Ni₂CoY₂ (Immm, #71) | r²SCAN | states at the Fermi level per eV per atom of its element (Y 4d): 0.76 | states at the Fermi level per eV per atom of its element (Co 3d): 0.47 | states at the Fermi level per eV per atom of its element (Ni 3d): 0.32
HfMg₃₀CaO₃₂ (P4/mmm, #123) | r²SCAN | states at the Fermi level per eV per atom of its element (Ca 3d): 0.16 | states at the Fermi level per eV per atom of its element (Hf 5d): 2.41 | states at the Fermi level per eV per atom of its element (O 2p): 0.016
Ti4TaIr (C2/m) | r²SCAN | states at the Fermi level per eV per atom of its element (Ti 3d): 1.13 | states at the Fermi level per eV per atom of its element (Ta 5d): 0.68 | states at the Fermi level per eV per atom of its element (Ir 5d): 0.16
Ir₃RuMn (C2/m, #12) | r²SCAN | states at the Fermi level per eV per atom of its element (Mn 3d): 0.49 | states at the Fermi level per eV per atom of its element (Ru 4d): 1.06 | states at the Fermi level per eV per atom of its element (Ir 5d): 0.79